Simulation summary

Compound	Space group	Functional	Remark	Result
ordered Sn0.25Ge0.125Si0.625	Cmm2, orthorhombic	hybrid DFT (HSE06)	-	polycrystalline longitudinal sound velocity 6.085 km/s; speed of sound (shear waves, polycrystal) 3.629 km/s; Debye temperature from elastic constants 416.4 K
Zn2Ga2O5	R3m, rhombohedral	hybrid DFT (HSE06)	-	calculated minimum vertical band gap 3.007 eV; direction-averaged hole mass m_h (harmonic mean) 1.363 m0
Bi3AsS2Se4	Cm, monoclinic	HSE06+D3(BJ)	without LO-TO splitting	ω_max(Γ) 252 1/cm
TiAg2Al	Fm-3m, cubic	DFT (LDA)	-	average DOS within approximately ±0.2 eV of the Fermi level 0.569 states/eV per atom; ⟨v_F⟩ 3.996 10⁵ m/s